Simulation summary

amorphous Al2O3 surface with F at an areal density of 7.2 atoms/nm², O atom (bonded to C, and to Al of the surface) of intact adsorbed CoCp(CO)2, at a coverage of 0.90/nm² | r²SCAN on r²SCAN+rVV10 geometries (remark: one small patch, and a learned potential made the glass; the surface is metastable, as it has a lower form; a bond of the surface opens) | Bader charge of O (ground state): -1.29 e | Bader charge of O (with the core hole, counting its charge): -0.77 e | adsorbate's gain of Bader electrons with the core hole (which overstates the charge transfer): 0.08
α-cristobalite SiO2(101) with OSiMe3 and OH coverages of 2.4 and 2.4 nm⁻², O atom (in O4Ru; bonded to Ru; accepting an H bond from O; one of 2 alike) of reacted RuO4 (turned into CH3O4Ru (with CH3 from the slab, on Si)), at a coverage of 0.61/nm² | r²SCAN on r²SCAN+rVV10 geometries (remark: one of several forms of this termination; other products may be lower) | Bader charge of O (ground state): -0.72 e | range of the initial-state O 1s shifts over the like atoms (highest less lowest): 0.16 eV
HfO2(-111) (monoclinic, clean surface), O atom (bonded to C, and to Hf of the surface) of intact adsorbed acetic acid, at a coverage of 0.76/nm² | r²SCAN on r²SCAN+rVV10 geometries (remark: at best metastable, as a reacted form is lower) | Bader charge of O (ground state): -1.28 e | Bader charge of O (with the core hole, counting its charge): -0.73 e | adsorbate's gain of Bader electrons with the core hole (which overstates the charge transfer): 0.31
c-indium oxide, nearest-neighbor N_{O}–Ge_{In} pair, charge state 0, at the In site with 6 O neighbors at 2.18 Å | r2SCAN meta-GGA | Bader charge of O (one atom 4.9 Å from the defect's centre): -1.29 e
Si(100)-(2×1) with two H atoms per dimer, one at each end, O atom (in C3CoNO4; bonded to C; one of 3 alike) of reacted Co(CO)3(NO) (inserted into a surface Si-Si bond), at a coverage of 0.85/nm² | r²SCAN on r²SCAN+rVV10 geometries (remark: other products may be lower) | Bader charge of O (ground state): -1.14 e | range of the initial-state O 1s shifts over the like atoms (highest less lowest): 0.14 eV
β-gallium oxide (C2/m, No. 12), nearest-neighbor O_{i}–O_{i} pair, defect charge 0, O site with CN = 3, host d(O–Ga) = 1.84–1.94 Å | r2SCAN meta-GGA | Bader charge of O (mean over 2 atoms 1.4 Å from the defect's centre): -0.66 e | Bader charge of Ga (one atom 2.0 Å from the defect's centre): 1.95 e | Bader charge of O (one atom 2.1 Å from the defect's centre, the lower in value of 2 sorts there): -1.27 e | Bader charge of O (mean over 2 atoms 2.1 Å from the defect's centre, the higher in value of 2 sorts there): -0.76 e | Bader charge of Ga (mean over 2 atoms 2.4 Å from the defect's centre): 1.94 e | Bader charge of O (mean over 2 atoms 3.1 Å from the defect's centre): -1.31 e
InGaZnO4 (P2/m), Se on O's site, Ga and Zn ordered in rows, charge +4, on the O site with 1 Ga at 1.94 Å and 3 In at 2.21 to 2.23 Å | r2SCAN meta-GGA | Bader charge of O (one atom 2.1 Å from the defect's centre): -1.16 e | Bader charge of O (one atom 2.5 Å from the defect's centre, the lower in value of 2 sorts there): -1.23 e | Bader charge of O (one atom 2.5 Å from the defect's centre, the higher in value of 2 sorts there): -1.12 e | Bader charge of Ga (one atom 2.5 Å from the defect's centre): 1.87 e | Bader charge of In (one atom 2.6 Å from the defect's centre): 1.82 e | Bader charge of In (one atom 2.7 Å from the defect's centre): 1.89 e
(010)-oriented monoclinic HfO2 between two (001)-oriented TiN electrodes with O added at an areal density of 3.7 nm⁻², O atom (bonded to 4 Hf at 2.12 to 2.33 Å; 2.5 Å from the defect's centre; 4.3 Å into the monoclinic HfO2(010) from the electrode's outer plane) at an O vacancy (2.0 Å into the monoclinic HfO2(010) from the electrode's outer plane) in a stack | r2SCAN meta-GGA (remark: one small model of the interface; a lower structure may be missing) | Bader charge of O (ground state): -1.41 e | gain of electrons on the atom with a core hole (in the bands within about 1 eV of the Fermi level): 0.01
monoclinic HZO (HfZrO4) (Pc, No. 7), nearest-neighbor O_{i}–H_{i} pair, polar o-phase, (001) planes stacked Hf/Zr/Hf/Zr, q = -3 | r2SCAN meta-GGA | Bader charge of O (mean over 2 atoms 3.5 Å from the defect's centre): -1.34 e | Bader charge of O (one atom 3.7 Å from the defect's centre): -1.33 e | Bader charge of O (one atom 3.9 Å from the defect's centre): -1.35 e | Bader charge of O (one atom 4.3 Å from the defect's centre): -1.30 e
adsorbate-free Al (111) facet, O atom (bonded to 2 O, and to Al of the surface) of intact adsorbed O3, at a coverage of 0.91/nm² | r²SCAN on r²SCAN+rVV10 geometries (remark: at best metastable, as a reacted form is lower) | Bader charge of O (ground state): -0.32 e | Bader charge of O (with the core hole, counting its charge): -0.25 e | adsorbate's gain of Bader electrons with the core hole (which overstates the charge transfer): 0.91
amorphous Si3N4 (NH2: 4.3 nm⁻², NH: 4.3 nm⁻²), O atom (in C6O6W; bonded to C, and to Si of the surface) of reacted W(CO)6 (inserted into a surface Si-N bond), at a coverage of 0.86/nm² | r²SCAN on r²SCAN+rVV10 geometries (remark: one small patch, and a learned potential made the glass; the surface is metastable, as it has a lower form; other products may be lower) | Bader charge of O (ground state): -1.43 e | Bader charge of O (with the core hole, counting its charge): -0.85 e | adsorbate's gain of Bader electrons with the core hole (which overstates the charge transfer): 0.25
adsorbate-free Ru (0001) facet, O atom (in CO; bonded to C) of the adsorbed product of the step Ru(dmbd)(CO)3 → Ru(dmbd)(CO)2* + CO* (dmbd = 2,3-dimethylbutadiene), at a coverage of 0.99/nm² | r²SCAN on r²SCAN+rVV10 geometries (remark: the product may have lower forms) | Bader charge of O (ground state): -1.13 e | Bader charge of O (with the core hole, counting its charge): -0.75 e | adsorbate's gain of Bader electrons with the core hole (which overstates the charge transfer): 0.93